Crystal; Case; Theory; Remark; Result
a free-standing (001) film of 2 cation layers cut from tetragonal (P42/nmc) Hf0.5Zr0.5O2; indexed on a 3.6 × 3.6 × 5.2 Å cell, Hf and Zr in alternate planes, with 2 H2O taken up on each face per 26 Å² cell; r²SCAN on r²SCAN+rVV10 geometries; "the same calculation in r2SCAN+rVV10 missed its lab check; the film left that phase as it relaxed, and what it became depends on the search; the bare film was held to its symmetry"; energy change from the bare film (per H2O taken up, negative if favorable) -1.225 eV
a free-standing (110) film of 2 cation layers cut from tetragonal (P42/nmc) ZrO2; indexed on a 3.6 × 3.6 × 5.2 Å cell, with 2 H2O taken up on each face per 26 Å² cell; LDA on r²SCAN+rVV10 geometries; "the same calculation in r2SCAN+rVV10 missed its lab check; the bare film was held to its symmetry"; energy change from the bare film (per H2O taken up, negative if favorable) -2.845 eV
substrate-free HfO2 film with a thickness of 6 cation layers, cut parallel to the (001) plane of the polar Pca21 crystal; polar axis c, with 1 × (O²⁻ added on the positive face and O²⁻ taken off on the negative face) per 26 Å² cell, faces named by its polarization as cut; LDA on r²SCAN+rVV10 geometries; "not checked against measurements; the film left that phase as it relaxed, and what it became depends on the search; rough, as the bare film leaves this phase"; energy change from the bare film (per pair of charges put on the faces, negative if favorable) 0.002 eV